First-principles data

r2SCAN+rVV10 run on rhombohedral CsGeBr3 finished: bulk modulus = 15 GPa
GGA-PBE run on neodymium tantalum nitride (Nd3Ta2N6) in I4/mmm finished: bulk modulus = 169 GPa
r²SCAN run on Sc5Ir13Pt2 intermetallic in P4/mmm finished: bulk modulus = 258 GPa
r²SCAN run on manganese aluminum silicide (MnAlSi) in Fdd2, without spin polarization finished: bulk modulus = 191 GPa
r²SCAN run on ThPdAl intermetallic in P-62m finished: bulk modulus = 111 GPa
r²SCAN run on Ti3VB5O in Cmcm, without spin polarization finished: bulk modulus = 261 GPa
r²SCAN run on TiCuSiH in P4/nmm finished: bulk modulus = 155 GPa
r²SCAN run on Fe3CoSi4 in R3, no spin finished: bulk modulus = 242 GPa
r2SCAN+rVV10 run on lead molybdenum oxide (Pb2MoO5) in C2/m finished: bulk modulus = 40 GPa
r²SCAN run on calcium copper silicide (CaCu2Si2) in I4/mmm, without spin polarization finished: bulk modulus = 101 GPa [experiment: CaCu2Si2 (I4/mmm): bulk modulus = 93 GPa]
r²SCAN run on ScHfCo6B4 in P6/mmm finished: bulk modulus = 239 GPa
r2SCAN+U run on MgVSi2O6 in R3 finished: bulk modulus = 218 GPa
r²SCAN run on stage-1 LiC6 finished: bulk modulus = 161 GPa
r2SCAN+rVV10 run on sodium molybdenum oxide (NaMo2O4) in Pnma finished: bulk modulus = 180 GPa
r2SCAN+rVV10 run on rubidium bismuth cobalt oxide (RbBiCo2O6) in P312, without spin polarization finished: bulk modulus = 70 GPa
r²SCAN run on cesium rhodium bromide (CsRhBr3) in Pm-3m finished: bulk modulus = 35 GPa